Computed values

a free-standing (-111) film of 6 cation layers cut from monoclinic (P21/c) HfO2, bare, doped with 2 In for Hf and 1 O vacancy per 44 Å² cell, dopants in the second cation layer by one-shot HSE06 on r²SCAN+rVV10 orbitals and geometries (remark: not checked against measurements; includes a move of the O vacancy to the surface) -> solution energy (taking up bixbyite In2O3 and giving off monoclinic HfO2) 0.741 eV per In